With DFT (r2SCAN), we obtain for an O atom (bonded to 3 Ga; 3.60 Å from the defect) at interstitial H (charge -1; as H on metal; nearest metals Ga at 1.7 Å, Ga at 1.8 Å, Ga at 2.7 Å, Ga at 2.9 Å and Zn at 3.2 Å) in amorphous In-Ga-Zn oxide (In:Ga:Zn = 1:4:1) (remark: such values missed their lab check; a learned potential made the glass; usually not the lowest form at this charge) a quadrupole coupling C_Q of ¹⁷O of 5.43 MHz and a field-gradient asymmetry η of 0.19. With optB86b-vdW on r2SCAN geometries, we obtain for dissolved V in WC [P-6m2] (rich limits set by the pure elements or spontaneous vacancies, ignoring other compounds) (remark: not checked against measurements) an equilibrium activation energy of diffusion as an interstitial, from its most stable site (W-rich) of 10.32 eV and an equilibrium activation energy of diffusion as an interstitial, from its most stable site (C-rich) of 10.81 eV. Calculations on a 4-atom Ni cluster on Si(111), with one CH3 on each top Si atom (unreacted with the surface) with DFT-PBEsol (remark: the same calculation in r2SCAN+rVV10 missed its lab check; an atom lies within the surface; the lowest form lies wholly beneath the top layer; the flat form isn't level) yield an energy of the heaped or upright form less the flat-lying form of 0.21 eV. Calculations on GaN with dual cation substitution by Be (8.33%) and Ge (8.33%) in the layered-hexagonal (h-BN-type) phase, layers held planar (stress-free, one quasi-random Ga40Be4Ge4N48 cell) with r2SCAN+rVV10 yield a mean Bader charge of Ga of 1.70 e, a mean Bader charge of Be of 1.74 e, a mean Bader charge of Ge of 2.13 e and a mean Bader charge of N of -1.74 e. With r2SCAN with HSE06 band edges, we obtain for interstitial oxygen in ordered In$_{0.125}$Al$_{0.875}$N [Cm] (an ordered alloy) (remark: a lower state may be missing; the host's gap may be too narrow) a transition level above valence band (+1/0) of 1.08 eV and a transition level below conduction band (0/-2) of 1.45 eV. Calculations on the band of the antisymmetric Hf-O stretch of O bonded to four Hf (one mode per cell) at the reacting site before the step O-H* + O-Hf(OH)3* → (O)2Hf(OH)2* + H2O (earlier: HfCl4 binds at O-H and loses Cl as HCl, then H2O replaces the grafted group's Cl with OH, releasing HCl (three times)) on OH-covered monoclinic HfO$_{2}$($\bar{1}$11) (2.3 terminal OH nm⁻², 2.3 bridging OH nm⁻²) (1.3 nm² cell) with rev-vdW-DF2 (remark: such values missed their lab check in r2SCAN+rVV10; less sure, as it couples to atoms that were held) yield a harmonic wavenumber of 521 cm-1. With HSE06 on r2SCAN geometries, we obtain for a Zn atom (bonded to 4 O; 3.35 Å from the defect) at an O vacancy (charge 0; the missing O was bonded to 3 In and 1 Zn; nearest metals In at 2.0 Å, In at 2.2 Å, In at 2.5 Å, Zn at 3.3 Å and In at 3.5 Å) in In-Zn-O in the amorphous phase (In:Zn at. ratio 5:1) (remark: such values missed their lab check; a learned potential made the glass; it may ionize in a larger cell) a quadrupole coupling C_Q of ⁶⁷Zn of 36.4 MHz. With HSE06 ΔSCF on r2SCAN geometries, we obtain for an In atom (with a share of the trapped electrons; neighbours O at 2.08, 2.21, 2.22 and 2.32 Å; nearest metal Zn at 2.71 Å; 2.45 Å from the defect) at an O vacancy holding one H (charge -1; as H on metal; the missing O was bonded to 2 In and 1 Ga; nearest metals Ga at 2.0 Å, In at 2.4 Å, In at 2.4 Å, Zn at 3.1 Å and Ga at 3.1 Å) in amorphous In-Ga-Zn oxide (In:Ga:Zn = 2:1:3) (remark: not checked against measurements; a learned potential made the glass; it may ionize in a larger cell; metals trap two of the electrons, and in HSE06 such forms are almost never as stable as charge +1; includes a lasting rearrangement of the glass; without the cell's charged background, about 0.2 eV higher per unit of positive charge) a core-level In 3d binding-energy shift (relative to its element's mean in the defect-free film) of -0.39 eV. Calculations on the gas-phase oxidative insertion of Cu(acac) into SiH$_{2}$Cl$_{2}$ to give CuH(SiHCl$_{2}$)(acac) (acac: acetylacetonate) with r2SCAN-D4//ωB97X-D3(BJ) (remark: the same calculation in ωB97M-V missed its lab check on transition metals' reaction enthalpies; a species has a lower, rearranged form; a species is a high-lying triplet, not what would really form) yield a reaction enthalpy at 298 K of 108.2 kJ/mol. Calculations on an O atom (bonded to 2 In and 2 Ga; 2.77 Å from the defect) at interstitial H (charge -1; as H on metal; nearest metals Ga at 1.6 Å, Ga at 2.1 Å, In at 2.9 Å, Ga at 3.0 Å and Ga at 3.0 Å) in In-Ga-O in the amorphous phase (In:Ga at. ratio 1:5) with LAK on r2SCAN geometries (remark: such values missed their lab check; a learned potential made the glass; usually not the lowest form at this charge) yield a quadrupole coupling C_Q of ¹⁷O of -1.96 MHz. Calculations on a Ga atom (bonded to 4 O; 3.85 Å from the defect) at an O vacancy with one H 3.9 Å away (charge -1; as H on metal; the missing O was bonded to 2 Ga and 1 Zn; the metals nearest to the vacant site are Ga at 1.3 Å, Ga at 2.1 Å, In at 2.1 Å, Ga at 3.3 Å and Ga at 3.4 Å) in amorphous multicomponent oxide with In, Ga and Zn cations in a mole ratio of 1:2:1 with LAK on r2SCAN geometries (remark: such values missed their lab check; a learned potential made the glass; metals trap two of the electrons, and in HSE06 such forms are almost never as stable as charge +1) yield a quadrupole coupling C_Q of ⁷¹Ga of 11.4 MHz. With hybrid DFT (HSE06), we obtain for Ga on Zn's site next to a vacancy of In in InGaZnO4 [P2/m] (with its cations ordered, on the In site with 6 O neighbours at a mean 2.19 Å, net spin 2 μB at charge +2 and 1 μB at charge +1) (remark: the same atoms are lower as another defect; from an extrapolated curve; such values missed their lab check) a relaxation energy (charge +2, from the geometry of charge +1) of 1.01 eV and a Huang Rhys factor (charge +2, from the geometry of charge +1) of 31. With r2SCAN+rVV10, we obtain for polar orthorhombic (Pca21) Hf$_{0.5}$Zr$_{0.5}$O$_{2}$ with Sc on 6.25% of the cation sites and W on 3.12% of the cation sites (stress-free, one quasi-random Zr15Hf14Sc2WO64 cell, lowest unconstrained path found for polarization reversal in 32 formula units) a volume per cation site (at the transition state) of 33.64 Å³ and a theoretical band gap (at the transition state) of 3.44 eV. Calculations on a selenium atom occupying an oxygen lattice site in beta-gallia [C2/m] (threefold (two octahedral Ga neighbors) O site, charge +2, Se relaxed off the site) with DFT-PBEsol yield a distance from Se to O (the nearest O among the neighbors of Se and of its starting site) of 1.87 Å, a stretching force constant between Se and O (the nearest O among the neighbors of Se and of its starting site) of 13.0 eV/Å², a distance from Se to Ga (the nearest Ga among the neighbors of Se and of its starting site) of 2.36 Å, a stretching force constant between Se and Ga (the nearest Ga among the neighbors of Se and of its starting site) of 8.4 eV/Å², a distance from Se to Ga (the 2nd nearest Ga among the neighbors of Se and of its starting site) of 2.43 Å and a stretching force constant between Se and Ga (the 2nd nearest Ga among the neighbors of Se and of its starting site) of 6.6 eV/Å². With PBEsol ΔSCF on r2SCAN+rVV10 geometries, we obtain for a C atom (in C4H12NSi; bonded to 3 H and C; one of 2 alike) of the adsorbed product of the step O-H* + SiH2(NEt2)2 → O-SiH2(NEt2)* + HNEt2 on Ge(100)-(2×1), with one OH and one H on each dimer, and every OH on the same side of the row (coverage 0.78 per nm²) (remark: its lab check passed, but had no case like this; the product may have lower forms) a core-level C 1s binding energy (from the vacuum level of the adsorbate-free surface, calibrated to one measured line) of 289.60 eV. With PBE0-D3(BJ) on r2SCAN+rVV10 geometries, we obtain for the reaction Hf-O + NH3 → Hf-NH2 + H-O of one molecule with one Hf-O bond in non-crystalline Hf$_{2}$Si$_{2}$O$_{5}$N$_{2}$ (at one 1.89 Å bond picked as typical, with the attacked Hf bonded to 3 O and 2 N, and the leaving O to 1 Si and 1 Hf at an angle of 157° to the bond) (remark: the same calculation in r2SCAN+rVV10 missed its lab check on reaction energies; a learned potential made the glass; the search is unsure in glasses with a metal; the attacked bond doesn't fully break) a reaction energy (from the free gas and the empty glass, negative if favourable) of 1.12 eV. With DFT (r2SCAN), we obtain for a C vacancy near the SiO$_{2}$/SiC (4H) interface on the polar faces, structure model 3 (0.7 Å into the 4H-SiC from interface 2, the C face, (000-1), of 4H-SiC against SiO2, at a site bonded to 4 Si, Fermi level at the VBM of 4H-SiC, against graphite) (remark: one site in one model; the defect moves or rebonds away from this site; not converged with the cell's size; not checked against measurements) a formation energy (charge +2) of 0.87 eV. Calculations on the first intermediate in the aqueous cleavage of the Si-N bond of Si(SiH3)2(NH2)-NHSiH3 (a cluster model of silicon-rich nitride) by water (3 further explicit waters, in pure water, associative path; at this point: adduct) with B3LYP-D4/C-PCM yield a Si-N distance (bond to the leaving group) of 1.765 Å, a Si-O distance (new bond) of 1.778 Å and an angle between the new bond and the bond to the leaving group of 89 degrees. With DD-r2SCAN, we obtain for a gallium atom occupying a titanium lattice site in rutile (titania) (net spin 2 μB at charge +1 and 1 μB at charge 0) (remark: depends on the cell's size; the host also self-traps holes; such values missed their lab check) a vertical photoionization energy (hole release from charge +1) of 1.72 eV. Calculations on the mean spectrum of 8 random O atoms in Ga-Zn-O in the amorphous phase (Ga:Zn at. ratio 2:1) (defect-free, quenched sample 1, 1 eV broadening, energy scale calibrated to ZnO's measured peak) with r2SCAN with a full core hole (remark: such values missed their lab check; a learned potential made the glass) yield an onset of the O K-edge absorption (where the cross-section reaches 0.25 Mb) of 532.80 eV, a centroid of the O K-edge absorption (over 528 to 548 eV) of 538.79 eV and a peak energy of the O K-edge absorption (the only peak) of 534.9 eV. Calculations on an adlayer of NO on Si/Ti-terminated Ti5Si3(0001) (1.44 nm² cell) with r2SCAN+rVV10//rev-vdW-DF2 (remark: not checked against measurements; the surface itself rearranges; at best metastable in rev-vdW-DF2; run without spin, with rev-vdW-DF2's change with spin added; the program warned about an electronic state) yield a mean adsorption energy per adsorbate (negative if bound) (8.3 per nm²) of -2.86 eV. Calculations on an In atom (bonded to 5 O; 3.53 Å from the defect) at an O vacancy (charge +2; the missing O was bonded to 3 In and 1 Zn; nearest metals In at 2.5 Å, In at 2.6 Å, Zn at 2.7 Å, In at 2.9 Å and In at 3.4 Å) in amorphous multicomponent oxide with In, Ga and Zn cations in a mole ratio of 3:1:1 with LAK on r2SCAN geometries (remark: such values missed their lab check, which had only other elements; a learned potential made the glass) yield a quadrupole coupling C_Q of ¹¹⁵In of 113 MHz. Calculations on a Hf atom (in C6H18HfN3; bonded to 3 N, and to Ta of the surface) of the adsorbed product of the step Hf(NMe2)4 → Hf(NMe2)3* + NMe2* on clean Ta(110) (coverage 0.81 per nm²) with r2SCAN+rVV10 (remark: the product may have lower forms) yield a shortest bond length Hf-N of 2.03 Å, a longest bond length Hf-N of 2.16 Å, a bond length Hf-Ta (to the surface) of 2.85 Å and a height above the adsorbate-free surface's top heavy atom of 2.6 Å. With harmonic transition-state theory on rev-vdW-DF2, we obtain for the reaction CH3OH* → CH3* + OH* on Ir(211) precovered with 1.6 hfac per nm² (1.82 nm² cell, hfac: hexafluoroacetylacetonate) (remark: this method missed its lab check on clean surfaces' barriers; any barrier to entering the layer is left out) a log10 of the reaction probability per collision from the gas (300 °C, if the layer doesn't block it) of -3.6. With RPBE//rev-vdW-DF2, we obtain for MoH2(EtCp)2 adsorbed on Mo(110) precovered with 9.1 CO per nm² (1.75 nm² cell) (remark: the same calculation in rev-vdW-DF2 missed its lab check on clean surfaces; an adsorbate's ring lies on the surface, and has nearly left its metal; an adsorbed state may be short-lived; it may split as it lands) a change in adsorption energy from the clean surface (positive if weaker) of 3.50 eV. With ωB97M-V/C-PCM//B3LYP-D4, we obtain for the aqueous cleavage of the Si-N bond of Si(NHSiH3)2(NH2)-NHSiH3 (a cluster model of silicon nitride) by HF with HCl (3 further explicit waters, etchant at 1 mol/L, its parts already together, associative path) (remark: this method missed its lab check) a Gibbs energy of the reactant complex relative to the separated reactants (25 °C) of -41.7 kJ/mol, a Gibbs energy of the first transition state relative to the separated reactants (Si-F forms and H transfer, 25 °C) of -15.7 kJ/mol, a Gibbs energy of the first intermediate relative to the separated reactants (adduct, 25 °C) of -49.2 kJ/mol, a Gibbs energy of the second transition state relative to the separated reactants (H transfer, 25 °C) of -50.9 kJ/mol, a Gibbs energy of the second intermediate relative to the separated reactants (adduct, 25 °C) of -88.1 kJ/mol and a Gibbs energy of the third intermediate relative to the separated reactants (adduct, 25 °C) of -85.2 kJ/mol. Calculations on an indium atom occupying a gallium lattice site next to a lithium atom occupying a gallium lattice site in gallium(III) nitride (charge 0, spin 1, about C1 symmetry, nucleus: Ga with 4 N at 1.93 to 1.95 Å, 3.32 Å from the atom with the most spin) with DD-PBE0 on HSE06 geometries yield a quadrupole coupling eQVzz/h of ⁶⁹Ga of 12.5 MHz and a net spin on the atom (in its Voronoi cell) of -0.004 electrons. Calculations on the gas-phase dissociative ionization e⁻ + Sn(iPr)(NMe2) → Sn(iPr) + NMe2⁺ (rearranged) + 2 e⁻ with CCSD(T)//ωB97X-D3(BJ) (remark: not checked against measurements) yield a thermochemical threshold energy at 0 K of 8.57 eV. Calculations on an In atom (bonded to 5 O; 3.74 Å from the defect) at an O vacancy (charge 0; the missing O was bonded to 3 In and 1 Ga; nearest metals In at 1.9 Å, In at 2.1 Å, In at 2.4 Å, Ga at 2.4 Å and Ga at 3.7 Å) in amorphous In-Ga-Zn oxide (In:Ga:Zn = 3:2:1) with DFT (r2SCAN) (remark: not checked against measurements; a learned potential made the glass; it may ionize in a larger cell; with the core hole its sign may differ) yield an initial-state In 1s binding-energy shift (relative to its element's mean in the defect-free film) of -0.22 eV and an initial-state In 1s binding-energy shift (relative to the same atom without the defect) of -0.10 eV. Calculations on La on Zr's site next to Ti on Hf's site in HfZrO4 [Pc] (polar orthorhombic phase, Hf and Zr in alternate (001) planes, charge 0, spin 1/2, about C1 symmetry, nucleus: O with 1 O at 2.13 Å, 1 Hf at 2.14 Å, 2 Zr at 2.17 to 2.22 Å and 1 Ti at 2.59 Å, with the most spin) with hybrid DFT (HSE06) (remark: a lower, rearranged state exists) yield a principal ¹⁷O hyperfine value (smallest in size) of 17.9 MHz, a principal ¹⁷O hyperfine value (middle in size) of 19.0 MHz, a principal ¹⁷O hyperfine value (largest in size) of -241 MHz and a core-polarization part of the isotropic ¹⁷O hyperfine coupling of 74.8 MHz. Calculations on a gallium atom occupying a zirconium lattice site next to a germanium atom occupying a zirconium lattice site in m-zirconium oxide (charge 0, spin 1/2, about C1 symmetry, nucleus: Zr with 7 O at 2.07 to 2.24 Å, 3.89 Å from the atom with the most spin) with hybrid DFT (HSE06) (remark: a lower, rearranged state exists; the isotropic part is numerically unsure by about 3 MHz; the isotropic part lacks core polarization) yield a principal ⁹¹Zr hyperfine value (smallest in size) of 1.70 MHz, a principal ⁹¹Zr hyperfine value (middle in size) of -1.70 MHz and a principal ⁹¹Zr hyperfine value (largest in size) of 2.01 MHz. With rev-vdW-DF2 on r2SCAN+rVV10 geometries, we obtain for one CH4 molecule in amorphous GeSe2 (at one cell's bottleneck, centred 2.13 Å from the nearest atom of the undisturbed glass, closest contact H to Se 2.56 Å) (remark: not checked against measurements; a learned potential made the glass) a barrier to permeation (highest point of the easiest path through the glass, relative to the free gas) of 0.87 eV and a barrier to diffusion (highest point of the easiest path through the glass, relative to the lowest site) of 1.08 eV.